First-principles data

compound, symmetry, system, method, result
clinopyroxene CaFeSi2O6, -, -, r2SCAN+U, net magnetization 0.00 μ_B/atom
Bi4As2Se3, P-3m1, -, rev-vdW-DF2, calculated density 8.01 g/cm3; formation energy ΔE_cp relative to the most competing phases 26 meV/atom
distrontium germanide, Fm-3m, -, r2SCAN, calculated density 3.68 g/cm3; formation energy ΔE_cp relative to the most competing phases 7 meV/atom; E_coh 3.13 eV/atom
Ti2CSb, P6_3/mmc, (0001) slab, r2SCAN, vacuum work function 5.29 eV
spinel AgIn5S8, -, -, "the study of doping limits (r2SCAN, against HSE06's band edges)", n-type doping limit (E_CBM − E_F) -0.76 eV; VBM-referenced Fermi energy at the hole-doping limit 0.78 eV
Mg6Cu2In, Immm, (111) slab, LDA, surface energy σ 0.88 J m-2
Ta2Nb2C3, C2/m, (31-1) surface, r2SCAN, r²SCAN adsorption energy E_ads of molecularly adsorbed H2O -0.69 eV
Cu2Sb-type manganese aluminum germanide, P4/nmm, "double counting: fixed, kelvin: 600, wavelength: 633", "r2SCAN+DMFT at 600 K with a fixed double counting, paramagnetic, from the conductivity under 0.5 eV", plasma energy ħω_p from σ_1(ω) below 0.5 eV in dynamical mean-field theory 2.74 eV